dissociation of adsorbed CH2CH into C2H2* and H* on Al-terminated θ-CuAl2(001) / RPBE//rev-vdW-DF2 / activation energy from the adsorbed reactant: 1.26 eV
C_B next to an adsorbed H atom in freestanding single-layer h-BN / HSE06 hybrid DFT (remark: the same atoms are lower as another defect; the conduction band edge is a weakly bound state; such values missed their lab check) / (2+/0) defect level below the bottom of the conduction band: 6.17 eV
a-InGaZnO4 at a low density of 5.24 g/cm³, O atom (bonded to 1 In and 2 Ga; 3.23 Å from the defect) at interstitial H (charge -1; as H on metal; nearest metals In at 1.9 Å, In at 2.1 Å, Ga at 3.1 Å, Zn at 3.3 Å and Zn at 3.5 Å) / HSE06 on r2SCAN geometries (remark: such values missed their lab check; a learned potential made the glass; usually not the lowest form at this charge) / ¹⁷O C_Q: 5.55 MHz
the gas-phase reaction WEtCl5 → WCl5 + Et / a collision-limit estimate on ωB97M-V//PBE0-D3(BJ) (remark: not checked against measurements; spin-orbit coupling is treated only roughly; at the collision or kT/h limit) / log10 of the upper limit to the high-pressure-limit rate constant (s⁻¹) at 400 °C: 13.1
amorphous Al2O3 surface with an OH density of 7.2 nm⁻², reaction [C6H5N]H* + Mo(NMe2)4 → [C6H5N]Mo(NMe2)3* + HNMe2 (Mo(NMe2)4 = tetrakis(dimethylamido)molybdenum) at a full inhibitor layer of aniline (bound by aniline + OH* → C6H6N* + H2O; 4.5 per nm²), less one molecule per cell,, A = 1.11 nm² per cell / r2SCAN+rVV10 (remark: an unconfirmed saddle; its electronic state is in doubt; one patch of a glass that a learned potential made; the slab has a lower form) / shorter reacting H-N distance at the transition state: 1.05 Å / d_long(H-N) of the reacting pairs at the TS: 1.88 Å / shorter reacting Mo-N distance at the transition state: 2.37 Å / d_long(Mo-N) of the reacting pairs at the TS: 3.12 Å
RuAl [Pm-3m], under uniaxial compression along [100], all other stress components relaxed / r2SCAN meta-GGA (remark: the structure may change to another form before the highest stress; past the first instability in r2SCAN) / smallest eigenvalue ρv² of the acoustic tensor under 19.5% compressive strain: -162.9 GPa / smallest eigenvalue ρv² of the acoustic tensor under 30% compressive strain: -108.0 GPa
MoF on C-precovered Mo(110) (10.7 C/nm²), in-plane cell area 1.12 nm² / optB88-vdW//rev-vdW-DF2 (remark: the same calculation in rev-vdW-DF2 missed its lab check on clean surfaces; the surface itself rearranges; the layer rearranges into a lower form than its reference; the layer has a lower arrangement that the search missed; may include a further rebuilding of the surface) / formation energy w.r.t. Mo(s) + HF(g) + H2(g): -2.00 eV / change in adsorption energy relative to the clean surface (positive = weaker binding): -1.51 eV
reaction Co(iPr-amd)* + H* → Co* + HiPr-amd* on Co/Si-terminated CoSi(100), HiPr-amd: N,N'-diisopropylacetamidine, iPr-amd: N,N'-diisopropylacetamidinate / harmonic transition-state theory on RPBE//rev-vdW-DF2 (remark: only an estimate, as no saddle converged) / log10 k_fwd (s⁻¹ per site, unit coverages) at 200 °C: -4.1 / log10 k_fwd (s⁻¹ per site, unit coverages) at 300 °C: -0.9 / log10 k_fwd (s⁻¹ per site, unit coverages) at 400 °C: 1.4 / log10 of the backward rate constant in site⁻¹ s⁻¹ at 300 °C and unit coverages: 6.2